Crystal, Case, Theory, Remark, "Formation energy (against Co(s), CH4(g), NH3(g) and H2(g)) [eV]"
Co(iPr-dad) adsorbed on Co/Si-terminated CoSi(100), "iPr-dad: 1,4-diisopropyl-1,4-diazabutadiene", optB88-vdW//rev-vdW-DF2, the same calculation in rev-vdW-DF2 missed its lab check, 5.66